First-principles data

formula; case; method; remark; Mg 2p core-electron binding energy (CEBE) from the Fermi level, with one-line calibration to experiment [eV]
monoclinic ZrO2(010) slab contacted on both sides by TiN(001), with a surplus of 5.5 O atoms nm⁻²; "added Mg atom (bonded to 5 O at 1.99 to 2.19 Å; 3.2 Å into the monoclinic ZrO2(010) from the electrode's outer plane) at Mg on Zr's site (3.2 Å into the monoclinic ZrO2(010) from the electrode's outer plane) in a stack"; PBEsol ΔSCF on r²SCAN geometries; "atoms' shifts narrowly missed their lab check; one small model of the interface; includes a wider rearrangement of the stack; the oxide's binding energies are probably too high"; 49.72